DFT results

Calculations on CdO5Sn2 (#63) (-1.5% equibiaxial strain in (001)) with PBE0 yield a computed band-gap energy of 2.65 eV.